{"formula": "intermetallic Ce2Rh3Bi5", "sg": "Cmc21", "xc": "DFT (r2SCAN)", "mean Bader charge (Ce) [e]": 1.44, "mean Bader charge (Rh) [e]": -0.80, "mean Bader charge (Bi) [e]": -0.10}
{"formula": "strontium cobalt silver phosphide (SrCoAgP)", "sg": "P4/nmm", "xc": "DFT (r2SCAN)", "mean Bader charge (Sr) [e]": 1.36, "mean Bader charge (Co) [e]": 0.10, "mean Bader charge (Ag) [e]": -0.47, "mean Bader charge (P) [e]": -0.99}
{"formula": "barium nickel antimonide (Ba2NiSb2)", "sg": "C2/m", "xc": "r²SCAN+rVV10", "mean Bader charge (Ba) [e]": 1.26, "mean Bader charge (Ni) [e]": -0.42, "mean Bader charge (Sb) [e]": -1.05}
{"formula": "intermetallic LaPdZn4", "sg": "Pmma", "xc": "DFT (r2SCAN)", "mean Bader charge (La) [e]": 1.40, "mean Bader charge (Pd) [e]": -0.93, "mean Bader charge (Zn) [e]": -0.12}